DFT results

Within r2SCAN + T-matrix and Boltzmann transport, a Zr atom occupying a Si lattice site in 4H-SiC (4H structure, k site of the Si sublattice, charge state 0, n_def = 1e20 cm⁻³, isotropic average) (remark: this method missed its lab check) is found to have a reduction in lattice thermal conductivity at room temperature of 61 % and a thermal resistivity increment ΔW (300 K) of 3.7 m K/kW.
Within r2SCAN + T-matrix and Boltzmann transport, an O atom occupying a N lattice site in wurtzite GaN (P63mc) (+1 charge state, 1 × 10²⁰ defects per cm³, excluding scattering by free carriers, isotropic average) (remark: this method missed its lab check on dopants that give free carriers; the defect's scattering is probably a little low) is found to have a reduction in lattice thermal conductivity at room temperature of 18 % and a thermal resistivity increment ΔW (300 K) of 0.92 m K/kW.
Within HSE06 (partly with r2SCAN force constants) + T-matrix and Boltzmann transport, Ag at an interstitial site in c-Si (1×10²⁰ cm⁻³ of defects in the +1 charge state, neglecting phonon-carrier scattering) (remark: the same calculation in r2SCAN missed its lab check on dopants that give free carriers) is found to have a reduction in lattice thermal conductivity at room temperature of 62 % and a thermal resistivity increment ΔW (300 K) of 9.3 m K/kW.
Within r2SCAN + T-matrix and Boltzmann transport, a W atom occupying a B lattice site in cubic BAs (q = -1, W relaxed off-site to a vacancy–interstitial-like geometry, no electron–phonon scattering, defect density 1e20 cm⁻³) (remark: this method missed its lab check on dopants that give free carriers; rough, as its electronic state depends on the k-points) is found to have a reduction in lattice thermal conductivity at room temperature of 95 % and a thermal resistivity increment ΔW (300 K) of 14 m K/kW.
Within HSE06 (partly with r2SCAN force constants) + T-matrix and Boltzmann transport, a C atom occupying an O lattice site in α-Al2O3 (orientation-averaged, 1E20 defects/cm3, defect charge -1 e, 1 unpaired e⁻, free-carrier scattering not included) (remark: the same calculation in r2SCAN missed its lab check on dopants that give free carriers; the defect's scattering is probably a little low; leaves out scattering by the defect's spin or reorientation) is found to have a reduction in lattice thermal conductivity at room temperature of 6.7 % and a thermal resistivity increment ΔW (300 K) of 1.9 m K/kW.
Within HSE06 (partly with r2SCAN force constants) + T-matrix and Boltzmann transport, a Ru atom occupying a Si lattice site in zinc-blende GeSi (ordered structure, neutral charge state, defect concentration 1×10²⁰ cm⁻³) (remark: the same calculation in r2SCAN missed its lab check; from a small supercell, whose images affect the defect strongly; the real, disordered material conducts heat much less well) is found to have a reduction in lattice thermal conductivity at room temperature of 58 % and a thermal resistivity increment ΔW (300 K) of 10 m K/kW.
Within HSE06 (partly with r2SCAN force constants) + T-matrix and Boltzmann transport, a La atom occupying an In lattice site in zinc-blende InP (F-43m) (neutral point defects, number density 1·10²⁰ cm⁻³) (remark: the same calculation in r2SCAN missed its lab check; from a small supercell, whose images affect the defect strongly) is found to have a reduction in lattice thermal conductivity at room temperature of 67 % and a thermal resistivity increment ΔW (300 K) of 29 m K/kW.
Mn at a substitutional site in cubic diamond (C) (1×10²⁰ cm⁻³ of defects in the -1 charge state, neglecting phonon-carrier scattering) was studied in r2SCAN + T-matrix and Boltzmann transport (remark: this method missed its lab check on dopants that give free carriers), where its reduction in lattice thermal conductivity at room temperature equals 74 % and its thermal resistivity increment ΔW (300 K) equals 1.2 m K/kW.
Within HSE06 (partly with r2SCAN force constants) + T-matrix and Boltzmann transport, a Zr atom occupying an Al lattice site in B3 AlP (1×10²⁰ cm⁻³ of defects in the +1 charge state, neglecting phonon-carrier scattering) (remark: the same calculation in r2SCAN missed its lab check on dopants that give free carriers; the defect's scattering is probably a little low; from a small supercell, whose images affect the defect strongly) is found to have a reduction in lattice thermal conductivity at room temperature of 59 % and a thermal resistivity increment ΔW (300 K) of 14 m K/kW.
A P atom occupying an Al lattice site in wurtzite AlN (P63mc) (q = -2, P relaxed off-site, no electron–phonon scattering, defect density 1e20 cm⁻³, isotropic average) was studied in PBEsol (partly with r2SCAN force constants) + T-matrix and Boltzmann transport (remark: the same calculation in r2SCAN missed its lab check on dopants that give free carriers; the defect's scattering is probably a little low), where its reduction in lattice thermal conductivity at room temperature equals 73 % and its thermal resistivity increment ΔW (300 K) equals 8.7 m K/kW.
Within PBEsol (partly with r2SCAN force constants) + T-matrix and Boltzmann transport, a vacant B lattice site in cubic BP (1×10²⁰ cm⁻³ of defects in the -3 charge state, neglecting phonon-carrier scattering) (remark: the same calculation in r2SCAN missed its lab check on dopants that give free carriers; from a small supercell, whose images affect the defect strongly; a lower structure may have been missed; this charge state may not be the stable one) is found to have a reduction in lattice thermal conductivity at room temperature of 67 % and a thermal resistivity increment ΔW (300 K) of 4.1 m K/kW.
Within r2SCAN + T-matrix and Boltzmann transport, Y on Sn's site in rutile SnO2 (P42/mnm) (charge -1, no free-carrier scattering, 1e20 defects/cm³, averaged over directions) (remark: this method missed its lab check on dopants that give free carriers; the defect's scattering is probably a little low) is found to have a reduction in lattice thermal conductivity at room temperature of 15 % and a thermal resistivity increment ΔW (300 K) of 3.7 m K/kW.
Within HSE06 (partly with r2SCAN force constants) + T-matrix and Boltzmann transport, a Ge atom occupying a Ga lattice site in α-Ga2O3 (+1 charge state, 1 × 10²⁰ defects per cm³, excluding scattering by free carriers, isotropic average) (remark: the same calculation in r2SCAN missed its lab check on dopants that give free carriers; the defect's scattering is probably a little low) is found to have a reduction in lattice thermal conductivity at room temperature of 1.8 % and a thermal resistivity increment ΔW (300 K) of 1.2 m K/kW.
Within r2SCAN + T-matrix and Boltzmann transport, a Cr atom occupying a Zn lattice site in ZnInGaO4 (R3m) (ordered host, defect charge +2, spin moment 2 μ_B per defect, carrier scattering of phonons omitted, defect density 1E20/cm³, direction-averaged) (remark: this method missed its lab check on dopants that give free carriers; the defect's scattering is probably a little low; leaves out scattering by the defect's spin or reorientation; the real, disordered material conducts heat much less well; probably a little high, from the phonon mesh) is found to have a reduction in lattice thermal conductivity at room temperature of 15 % and a thermal resistivity increment ΔW (300 K) of 7.2 m K/kW.
A vacant Mg lattice site in rock-salt MgO (1×10²⁰ cm⁻³ of defects in the -2 charge state, neglecting phonon-carrier scattering) was studied in r2SCAN + T-matrix and Boltzmann transport (remark: this method missed its lab check on dopants that give free carriers; the defect's scattering is probably a little low; the change in the bonds probably reaches beyond the atoms calculated; a lower structure may have been missed; this charge state may not be the stable one), where its reduction in lattice thermal conductivity at room temperature equals 22 % and its thermal resistivity increment ΔW (300 K) equals 5.3 m K/kW.
An Al atom occupying a Hf lattice site in monoclinic HfO2 (P21/c) (+1 charge state, 1 × 10²⁰ defects per cm³, excluding scattering by free carriers, isotropic average) was studied in HSE06 (partly with r2SCAN force constants) + T-matrix and Boltzmann transport (remark: the same calculation in r2SCAN missed its lab check on dopants that give free carriers; the defect's scattering is probably a little low; the host's anharmonic force constants fit less well than usual; rough, as a distortion around the defect is nearly unstable), where its reduction in lattice thermal conductivity at room temperature equals 29 % and its thermal resistivity increment ΔW (300 K) equals 32 m K/kW.